Simulation summary

1. InAlPSb (space group Cc), (010) surface, 12.7 Å film: DFT (r2SCAN) ionization energy 5.21 eV
2. B2 LiTl, (110) surface, 7.2-Å-thick slab: r²SCAN+SOC density of states within about 0.2 eV of the Fermi level 0.375 states/eV per atom